Task: estimate the r2SCAN result for Ti₂NbAl₂ (Pmn2₁, #31).
Answer: net magnetic moment 0.00 μB/atom

Task: estimate the r2SCAN+rVV10 result for In₂MoO₆ (C2/c, #15).
Answer: net magnetic moment 0.00 μB/atom

Task: estimate the r2SCAN result for Ba₂AgAu₆ (Amm2, #38).
Answer: net magnetic moment 0.00 μB/atom

Q: What does r2SCAN+rVV10 give for AgBi2Te4 (Cm)?
A: The net magnetic moment is 0.00 μB/atom.

Q: What does r2SCAN+U give for SrCa₂Cr₂O₇ (Cmcm, #63)?
A: The net magnetic moment is 0.00 μB/atom.

Q: What does r2SCAN+rVV10 give for BaYAuTe₂Se (Cmcm, #63)?
A: The net magnetic moment is 0.00 μB/atom.

Task: estimate the r2SCAN+rVV10 result for Ac₃MgAgAs₄ (R3m, #160).
Answer: net magnetic moment 0.00 μB/atom

Task: estimate the r2SCAN result for Zr₂IrSn (P2₁/m, #11).
Answer: net magnetic moment 0.00 μB/atom

Q: What does r2SCAN+U give for Cu3OsO6 (Ia-3)?
A: The net magnetic moment is 0.10 μB/atom.

Q: What does r2SCAN+U give for BaCoO₂ (P3₁21, #152)?
A: The net magnetic moment is 0.00 μB/atom.

Task: estimate the r2SCAN+rVV10 result for ZrNb₂O₇ (Ima2, #46).
Answer: net magnetic moment 0.00 μB/atom

Q: What does r2SCAN give for Mn₂PtGe (P4/mmm, #123)?
A: The net magnetic moment is 0.00 μB/atom.

Q: What does r2SCAN give for Ti₂NbMn₄Al (P4/mmm, #123)?
A: The net magnetic moment is 0.63 μB/atom.

Q: What does LAK give for aluminum monophosphide (AlP) (Pbam, #55)?
A: The net magnetic moment is 0.00 μB/atom.

Task: estimate the r2SCAN result for Ta₂CoB₂ (Immm, #71).
Answer: net magnetic moment 0.00 μB/atom

Q: What does rev-vdW-DF2 give for Bi₂Mg₉Te₆ (C2, #5)?
A: The net magnetic moment is 0.00 μB/atom.